Computed values

aluminum–cerium co-doped tetragonal HfO$_{2}$ (P42/nmc), on 12.5% and 6.25% of cation sites respectively, with 3.12% of O sites vacant as compensation, zero external stress, random alloy modelled by one Hf$_{26}$Al$_{4}$Ce$_{2}$O$_{62}$ SQS by r²SCAN+rVV10 (remark: this method missed its lab check; the tetragonal cell is distorted, and is tetragonal only on average) => relative energy (polar Pca2_1 phase = 0) -41.5 meV per formula unit
polar orthorhombic (Pca21) HfO2, (101) film at 0% biaxial strain, lowest unconstrained path found for polarization reversal in 32 formula units by HSE06 on r²SCAN+rVV10 geometries (remark: not checked against measurements) => ΔE$_{sw}$ (switching barrier) 69.5 meV per formula unit
the C54 TiSi2(001) / 7 atomic planes of N-terminated rock-salt TiN(111) / hcp Ru(0001) junction, listed from the bottom up, matched at 3:7:9 surface cells, strained by up to 2.7%, each crystal's close-packed rows turned from the last one's by 18° then 19°, with a the shortest axis and c the longest by DFT (r2SCAN) (remark: an idealized interface) => interfacial interlayer distance at the upper TiN/Ru interface 1.76 Å, d$_{min}$(N-Ru) between the TiN and the top Ru 2.00 Å, d$_{min}$(Ti-Ru) between the TiN and the top Ru 2.82 Å
tetragonal (P42/nmc) phase of Hf$_{0.5}$Zr$_{0.5}$O$_{2}$ doped with Mg on 3.12% of cation sites, with 1.56% of the O sites vacant for charge compensation, lattice-matched to the polar phase's (111) plane under +1% biaxial strain, own minimum-energy orientation, cation disorder from a single Zr$_{16}$Hf$_{15}$MgO$_{63}$ SQS by r²SCAN+rVV10 (remark: the tetragonal cell is distorted, and is tetragonal only on average) => unit-cell volume per cation site 33.43 Å3, average in-plane stress (positive = tensile, negative = compressive) 0.6 GPa
amorphous In-Ga-Zn oxide (In:Ga:Zn = 3:1:2), O atom (bonded to 3 In; to 3 In and 1 Zn without the defect; 2.51 Å from the defect) at an O vacancy (charge 0; the missing O was bonded to 2 In and 1 Ga; nearest metals Ga at 1.5 Å, In at 1.8 Å, In at 2.5 Å, Ga at 3.4 Å and Zn at 3.5 Å) by LAK on r²SCAN geometries (remark: such values missed their lab check; a learned potential made the glass) => electric quadrupole coupling constant C_Q of the O-17 nucleus 3.12 MHz
molybdenum phosphide (P$\bar{6}$m2), free-standing 0.84 nm thick (10-10) film, 6 atomic layers thick, different top and bottom surfaces, ordered adsorption of F (9.7 atoms/nm²) on the P-terminated top only, conduction along [0001] at 300 K, resolved by projecting onto atom-centered spheres by DFT (r2SCAN) => fraction of the ballistic conductance carried by layer 6 from the top (Mo) 39.9 %
polar orthorhombic (Pca21) Hf0.5Zr0.5O2 with Ca on 3.12% of the cation sites and compensating vacancies on 1.56% of the O sites, (001) film at 0% biaxial strain, one quasi-random Zr16Hf15CaO63 cell, single domain, axis 1 the long one and 3 along the polarization as counted from fluorite by DFT (LDA) (remark: not checked against measurements) => elastic stiffness coefficient c44 (Voigt notation) 86 GPa, elastic stiffness coefficient c55 (Voigt notation) 88 GPa, elastic stiffness coefficient c66 (Voigt notation) 123 GPa
gaseous MoO(SiCl3)Cl2 by ωB97X-D3(BJ) => magnitude of the dipole moment 1.23 D
polar Pca2₁ orthorhombic Hf$_{0.5}$Zr$_{0.5}$O$_{2}$, (111) film, -3% biaxial strain, Hf$_{16}$Zr$_{16}$O$_{64}$ SQS cell, homogeneous polarization switching via Pbcm with O crossing the cation planes by r²SCAN+rVV10 => mean anion shift relative to the cation sublattice 0.641 Å, effective charge per anion over the polarisation reversal path -2.03 e
6-atom copper cluster on the (111) surface of copper, most stable isomer lying flat on the surface by r²SCAN+rVV10 => minimum Cu–Cu distance within the cluster 2.45 Å, d$_{min}$ to surface Cu 2.38 Å, cluster charge by Bader (QTAIM) partitioning 0.03 e, total Hirshfeld spin moment of the cluster 0.0 μ_B, adhesion energy relative to the free cluster frozen in its supported geometry (positive = bound) 9.68 eV
the gas-phase dissociation SnCl2(OiPr)⁻ → SnCl(OiPr) + Cl⁻ by ωB97M-V//ωB97X-D3(BJ) (remark: not checked against measurements) => 0 K dissociation energy 2.08 eV
isolated Cu adatom on Ta(110) whose top layer contains Sn at a fraction of 1/4 by transition-state theory on r²SCAN+rVV10 (remark: not checked against measurements; the added element's arrangement is assumed; the prefactor is assumed, and may be tenfold off) => exchange rate per path with a surface atom at 25 °C 1.2e-07 s⁻¹, exchange rate per path with a surface atom at 100 °C 0.00089 s⁻¹, exchange rate per path with a surface atom at 250 °C 22 s⁻¹, exchange rate per path with a surface atom at 400 °C 6200 s⁻¹
the gas-phase reaction Ru(C6H6) + Si(NH2)4 → RuH(NHSi(NH2)3)(C6H6), second reactant: a molecular model of an amino group; surface modeled: silicon nitride by ωB97M-V//ωB97X-D3(BJ) (ωB97X-V for some structures) (remark: not checked against measurements; another of the model's groups binds in the highest saddle, which may lie too low) => Δ‡H at 298 K (singlet PES, referenced to separated reactants) -76.1 kJ/mol
Ru_i in amorphous Al$_{2}$SiO$_{5}$, in charge state +3, E$_{F}$ = (E$_{VBM}$ + E$_{CBM}$)/2, averaged over the most favourable site per cell by HSE06 on r²SCAN geometries (remark: not checked against measurements; a learned potential made the glass) => dissolution energy with respect to a free Ru atom -0.59 eV
ZrO2 (Pca21), interstitial Al by G₀W₀@r²SCAN + r²SCAN relaxation energies (remark: a lower state may be missing; a charge may not be stable; the host's gap may be too narrow; the carriers probably lie mostly on the host's atoms; not converged with the cell's size; not checked against measurements) => charge-state transition level (0/+1) referenced to the VBM 4.94 eV, charge-state transition level (-1/0) referenced to the VBM 4.75 eV
bare TiN(100) versus amorphous SiO2 with 4.1 OH per nm², initial uptake of Mo(C6H6)2 after the inhibitor acetic acid (100 Pa; a layer with a one-molecule gap in each cell wherever it stays), precursor at 10 Pa by transition-state theory on optB88-vdW//r²SCAN+rVV10 (no better than guessing on published processes) (remark: r2SCAN+rVV10 missed its lab check on sticking probabilities; first steps on ideal surfaces, not a film's selectivity; one patch of a glass that a learned potential made; the limits are for a further step that takes 1 s or no time; the slab has a lower form; this approach missed its lab check on selectivity; uptake on SiO2 is rough; uptake on TiN(100) is rough) => lower limit of log10(uptake rate on TiN(100) / uptake rate on SiO$_{2}$) at 150 °C -17.0, upper estimate of the log10 relative uptake rate, TiN (100) versus SiO$_{2}$, at 150 °C 14.5
layered hexagonal (held flat) Al0.75Sc0.25N with B on 12.5% of the cation sites, stress-free, one quasi-random Al30Sc12B6N48 cell by DFT (LDA) (remark: not checked against measurements) => energy referenced to the wurtzite polymorph 160.5 meV per formula unit
polar orthorhombic (Pca21) Hf0.5Zr0.5O2 with Al on 6.25% of the cation sites, Y on 6.25% of the cation sites and compensating vacancies on 3.12% of the O sites, stress-free, one quasi-random Hf14Zr14Al2Y2O62 cell by DFT (LDA) (remark: not checked against measurements) => unit-cell dimension a 5.175 Å, cell parameter b 5.006 Å, cell parameter c 5.014 Å
ZnEt2 on the adsorbate-free Mo(110) surface, adsorbed without dissociation, 0.89/nm² by RPA@PBEsol//r²SCAN+rVV10 (remark: not checked against measurements; at best metastable, as a reacted form is lower in r2SCAN+rVV10) => E$_{slab}$+ads − E$_{slab}$ − E$_{ads}$,free -1.44 eV
wet-etch step in which aqueous OH⁻ cleaves the Ge-H bond of the Ge cluster model GeH(GeH$_{3}$)$_{2}$-H, 3 additional explicit water molecules, 1 M etchant, direct pathway without adduct formation by PBE0-D3(BJ)/SMD//B3LYP-D4 (remark: this method missed its lab check; no saddle was found, so a constrained structure stands in for it) => ΔG(TS1) vs. separated reactants (Ge-O forms, Ge-H breaks, 25 °C) 125.1 kJ/mol
gaseous SiF3(OMe), name: trifluoro(methoxy)silane by ωB97M-V without VV10//ωB97X-D3(BJ) (remark: not checked against measurements) => static isotropic electronic polarizability α$_{iso}$ 5.75 Å3
Co/Si-terminated CoSi(100) with an adlayer of H atoms, surface cell area 1.17 nm² by rev-vdW-DF2 (remark: not checked against measurements) => average formation energy per adsorbate at a coverage of 0.9 nm⁻², relative to gas-phase H$_{2}$ -0.22 eV, average formation energy per adsorbate at a coverage of 7.7 nm⁻², relative to gas-phase H$_{2}$ -0.26 eV, average formation energy per adsorbate at a coverage of 10.2 nm⁻², relative to gas-phase H$_{2}$ -0.26 eV, average formation energy per adsorbate at a coverage of 12.8 nm⁻², relative to gas-phase H$_{2}$ -0.22 eV, average formation energy per adsorbate at a coverage of 15.4 nm⁻², relative to gas-phase H$_{2}$ -0.17 eV, average formation energy per adsorbate at a coverage of 17.9 nm⁻², relative to gas-phase H$_{2}$ -0.15 eV
wurtzite AlN co-doped with Ca (8.33% of cation sites) and Si (8.33% of cation sites), (0001) film, 0% biaxial strain, one Al$_{40}$Ca$_{4}$Si$_{4}$N$_{48}$ SQS, lowest-barrier unconstrained switching path found, 48 f.u. by r²SCAN+rVV10 => volume per cation at the transition state 21.77 Å3, transition-state c/a ratio 1.622, calculated energy gap (at the transition state) 3.38 eV
an adlayer of atomic Al on Al-terminated Al3Ta(110), 1.4 nm² cell by RPBE//rev-vdW-DF2 (remark: not checked against measurements; lies above a mixture of thinner and denser layers in rev-vdW-DF2) => ΔE$_{f}$ per adsorbate at 15.1 nm^-2 vs. Al(s), mean 0.04 eV